r²SCAN-D4/SMD//B3LYP-D4 predicts that the aqueous cleavage of the Si-Si bond of SiH(OH)-SiH2 in the ring SiH(OH)(SiH2)4 (a cluster model of amorphous silicon) by HF2⁻ (3 further explicit waters, etchant at 1 mol/L, associative path) (remark: this method missed its lab check; the change with temperature is unreliable) has a lg(k/s⁻¹) per bond from Eyring theory at 80 °C and c(etchant) = 1 mol/L of 4.0. HSE06-D3(BJ)//r²SCAN+rVV10 predicts that the etch step (*Si)SiF3 + F2(g) → *SiF + SiF4(g) (F2 breaking the last Si-Si back bond; once the site has reacted with 2 F2) on mono-F-terminated Si(111), one F per top-layer Si (1.15 nm² cell) (remark: r2SCAN+rVV10 missed its lab check on barriers; a higher saddle may lie on the way; a lower path may exist; an adsorbed atom starts beneath the surface; other bonds change too; the etchant has already bound at the start; the saddle covers only part of the step; the saddle may be that of another motion) has a barrier for the reverse step, starting from the adsorbed products of 7.38 eV. ωB97M-V//ωB97X-D3(BJ) predicts that the Br⁻ + CrOBr dissociation channel of isolated CrOBr2⁻ (remark: not checked against measurements) has a ΔE of dissociation at 0 K of 2.80 eV. ωB97M-V without VV10//ωB97X-D3(BJ) gives gaseous InEtCl2 (name: dichloro(ethyl)indium) a μ_tot of 3.93 D. PBEsol ΔSCF on r²SCAN+rVV10 geometries predicts that a surface Ta atom (bonded to 5 N, and to Cl of the adsorbate; 0.6 Å below the adsorbate-free surface's top heavy atom; one of 2 alike) beside intact adsorbed AlCl3 on bare cubic TaN(100), distorted (coverage 0.65 per nm²) (remark: its lab check passed, but had no case like this; the thin slab distorts; the surface is metastable, as it has a lower form; the slab is probably too thin, so it may be 0.4 eV off; its calibration, in a metal, may not carry over) has a Ta 4f7/2 BE (vs. EF, one-point calibration to experiment) of 23.76 eV. r²SCAN+rVV10 predicts that single Pb atom on free-standing graphene with a six-atom vacancy (one ring removed) whose 6 edge atoms are each terminated by one H (remark: this method missed its lab check) has a binding energy at the most stable site, relative to the free atom (positive = bound) of 1.03 eV, a transition-state energy for penetration relative to the free atom of 0.89 eV, an energy at the most stable site relative to bulk Pb of 2.07 eV, an energy change on moving one Pb atom from the bulk to the transition state for crossing the sheet of 4.00 eV, a ΔE at the most stable site, relative to an adatom on the defect-free sheet of -0.56 eV and an energy relative to an adatom on the pristine sheet at the transition state for passing through of 1.37 eV. HSE06 predicts that the N_O defect in ferroelectric orthorhombic hafnium(IV) oxide (charge +2, spin 1/2, on the O site with 3 Hf at a mean 2.10 Å, about C1 symmetry, nucleus: O with 3 Hf at 2.05 to 2.14 Å, 2.54 Å from the atom with the most spin) (remark: the electron may be partly the host's own) has a principal component of A(¹⁷O) with the smallest absolute value of -4.50 MHz, a ¹⁷O HFC principal value Aii (second largest in magnitude) of -4.86 MHz, a ¹⁷O principal hyperfine coupling constant (largest in magnitude) of -22.3 MHz and a core-polarization contribution to the ¹⁷O isotropic hyperfine coupling constant of 4.69 MHz. ωB97X-D3(BJ) gives the product complex of the gas-phase reaction Hf(CH3)2Cp2 + SiH(NH2)3 → HfH(CH3)Cp2 + Si(CH3)(NH2)3 (singlet; second reactant: a molecular model of a hydride on nitride; surface modeled: silicon nitride) a Si-C bond distance (bond that forms during the reaction) of 1.86 angstrom and a Si-C Mayer bond order (bond formed by the reaction) of 1.17. HSE06 on r²SCAN geometries gives an O atom (bonded to 1 In and 2 Ga; 2.80 Å from the defect) at interstitial H (charge -1; as H on metal; nearest metals In at 1.9 Å, In at 2.0 Å, Ga at 2.8 Å, Ga at 3.0 Å and In at 3.3 Å) in amorphous indium gallium zinc oxide with an atomic ratio of In:Ga:Zn = 2:2:1 (remark: such values missed their lab check; a learned potential made the glass; usually not the lowest form at this charge) a ¹⁷O QCC (C_Q) of 5.07 MHz. r2SCAN predicts that potassium interstitial in hydrogenated silicon nitride glass (SiN:H), 20 at.% hydrogen (charge 0, mean over cells) (remark: the glass is a bond-switching model; charge or spin leaves the guest in some cells; the guest binds to a flaw of the glass in some cells) has a Bader charge of K in the initial state of the migration of 0.83 e, an initial-state total magnetic moment for migration of 1 μB, a nearest-neighbour distance of K in the initial state of migration of 2.58 angstrom and a host strain energy at the start of the migration path of 2.06 eV. HSE06 on r²SCAN geometries predicts that an O atom (bonded to 2 In and 1 Ga; to 2 In and 2 Ga without the defect; 2.52 Å from the defect) at interstitial H (charge -1; as a hydroxyl; nearest metals Ga at 2.4 Å, In at 2.5 Å, Ga at 2.8 Å, Ga at 2.9 Å and In at 3.0 Å) in amorphous indium gallium zinc oxide with an atomic ratio of In:Ga:Zn = 1:2:1 (remark: such values missed their lab check; a learned potential made the glass; it may ionize in a larger cell; metals trap two of the electrons, and in HSE06 such forms are almost never as stable as charge +1; includes a lasting rearrangement of the glass) has a ¹⁷O QCC (C_Q) of 4.84 MHz. r²SCAN+rVV10 gives wurtzite GaN co-doped with Zn (16.7% of cation sites) and Zr (16.7% of cation sites) ((0001) film at +2% biaxial strain, one quasi-random Ga32Zn8Zr8N48 cell) (remark: not checked against measurements) a kt² of 12.9 %. r2SCAN predicts that a Zn atom (bonded to 4 O; 3.67 Å from the defect) at an O vacancy holding one H (charge +1; as H on metal; the missing O was bonded to 2 In and 2 Zn; nearest metals Zn at 1.7 Å, In at 2.3 Å, Zn at 2.4 Å, In at 2.8 Å and Zn at 4.3 Å) in low-density amorphous InGaZnO4 (5.24 g/cm³) (remark: such values missed their lab check; a learned potential made the glass; includes a lasting rearrangement of the glass) has a C_Q(⁶⁷Zn) of 37.1 MHz and an asymmetry parameter η of the electric field gradient tensor of 0.76. rev-vdW-DF2 gives N(CH3)3 adsorbed on the Al-terminated (110) surface of γ-TiAl (remark: this method missed its lab check) an Ead (negative = bound) of -1.06 eV and an energy of formation from CH4(g), NH3(g) and H2(g) of 1.56 eV. r2SCAN gives Rh_i in amorphous Al2O3 (charge +3, Fermi level at mid-gap, mean over cells' lowest sites) (remark: not checked against measurements; a learned potential made the glass) a solution energy referenced to bulk Rh of 5.40 eV and a solution energy referenced to the isolated Rh atom of -0.01 eV. ωB97M-V/SMD//B3LYP-D4 predicts that aqueous-phase In–O bond scission via O-attack of NH2OH on the In2O3 model cluster In(OH)2(H2O)-OIn(OH)2(H2O) (3 further explicit waters, etchant at 1 mol/L, a path on which the metal first binds the new group) (remark: this method missed its lab check; includes the metal's uptake of water; the metal may hold too few waters; forms with a further bridge, which can be much lower, were left out) has an electronic energy of the exit-channel complex relative to the separated-reactant asymptote of -90.3 kJ/mol.